DFT results

crystal; space group; system; theory; result
Ba6Ag5; Immm; -; r²SCAN; bulk elastic modulus 22 GPa
ScCoRhGa; F-43m; -; r²SCAN; net magnetization 0.00 μB/atom
Cu2SiSe3; Cc; -; HSE06; formation enthalpy -0.42 eV atom⁻¹
Hf2BP; P6_3/mmc; (10-10)-oriented surface; r²SCAN; work function φ 4.65 eV
Sn2(CN2)3; R-3c; -; HSE06; "calculated lowest direct bandgap 2.63 eV; calculated band gap in the presence of spin-orbit coupling 2.63 eV"
CsAg2VSeS3; C2; -; r²SCAN+rVV10; formation enthalpy -0.79 eV atom⁻¹
Mg2RhSi; P6_3/mmc; -; r²SCAN; "ρ 4.47 g/cm3; decomposition energy (negative if stable) -24 meV/atom; E_coh per atom 3.97 eV atom⁻¹; Fermi-level density of states 0.19 per eV per atom"
KZr6Te2; I4/mmm; -; r²SCAN+rVV10; bulk elastic modulus 65 GPa
KMnZnAs2; I-4m2; -; r²SCAN; net magnetization 0.80 μB/atom
Be4SeS3; P63mc; P on S's site; the study of a defect (r²SCAN, against HSE06's band edges, with one trapped carrier's self-interaction removed); mid-gap defect formation energy in the most favourable chemical-potential limit 0.40 eV
Co2NiSi6; P-3m1; -; r²SCAN; formation enthalpy -0.42 eV atom⁻¹
LiBiNi30O32; P4/mmm; -; r²SCAN+U; formation enthalpy -1.22 eV atom⁻¹
CuHg2Be2GaTe6; P2221; interstitial H; r²SCAN+rVV10, against HSE06's band edges; "trap depth of the deepest defect level, relative to the nearest band edge 0.70 eV; donor ionisation energy (EC − ED) 0.78 eV; acceptor ionization energy 0.70 eV; defect formation energy of interstitial hydrogen in the +1 charge state for EF at the top of the valence band 1.21 eV"
SbAsTe3; P3c1; non-spin-polarized; r²SCAN+rVV10; "ρ 6.06 g/cm3; E_coh per atom 2.71 eV atom⁻¹"
Fe2NiSi3; P2_12_12_1; -; r²SCAN; "ρ 6.49 g/cm3; decomposition energy (negative if stable) 1 meV/atom; E_coh per atom 5.02 eV atom⁻¹; Fermi-level density of states 0.27 per eV per atom"
Au4Al3; I4/mmm; -; r²SCAN; "ρ 12.49 g/cm3; decomposition energy (negative if stable) 21 meV/atom; E_coh per atom 3.85 eV atom⁻¹; Fermi-level density of states 0.14 per eV per atom"
A-type Sm2O3; -; (0001)-oriented surface; r²SCAN; γ_surf 0.97 J/m2
MnNi3Sn2; P-3m1; (10-12)-oriented surface; r²SCAN; γ_surf 1.06 J/m2
RbCdBr3; Pnma; (101)-oriented surface; r²SCAN; γ_surf 0.22 J/m2
Fr2HgO2; I4/mmm; -; r²SCAN+rVV10; "ρ 7.75 g/cm3; decomposition energy (negative if stable) -231 meV/atom"
ZnInS2; P-3m1; -; r²SCAN+rVV10; bulk elastic modulus 65 GPa
Gd3Ir2Te; P2_1/m; -; a learned potential, on a structure that the potential relaxed and DFT didn't; "equilibrium volume V0 from ML force field relaxation only (no DFT relaxation) 24.02 A^3/atom; formation energy from a machine-learning potential on its own relaxed structure without DFT relaxation -1.040 eV atom⁻¹; ΔE_MLIP vs. competing phases (MLIP-relaxed, not DFT-relaxed) 12 meV/atom"
RbAlF4; P4/mbm; -; r²SCAN+rVV10; "ρ 3.89 g/cm3; decomposition energy (negative if stable) -28 meV/atom; E_coh per atom 5.05 eV atom⁻¹"
SrY2Al2Ge2Te3; Cm; (021)-oriented surface; r²SCAN+rVV10; γ_surf 0.76 J/m2
Sr5NiCu4; Cmcm; -; r²SCAN; "modulus of rigidity (G) 16 GPa; Young's modulus 41 GPa"
Ca3PbSe4; I4/mmm; -; r²SCAN+rVV10; net magnetization 0.00 μB/atom
Nb3V; Fm-3m; (331) surface; r²SCAN+rVV10; work function φ 4.15 eV
Ba3Ir2O9; R-3m; -; r²SCAN; "largest local moment 0.92 Bohr magnetons; saturation magnetic polarisation Js 0.00 T; E(lowest non-FM order) − E(FM) -139 meV per magnetic atom"
Pb2SiO5; C2/c; -; G0W0 with spin-orbit coupling; calculated bandgap 3.39 eV
ordered Hg0.75Cd0.25SnB2O6; R-3; -; r²SCAN+rVV10; CBM effective mass 0.46 m_e
BaSiBO4F; P2_1/c; -; r²SCAN; bulk elastic modulus 77 GPa
Ir5Sn7; I4mm; -; r²SCAN; formation enthalpy -0.27 eV atom⁻¹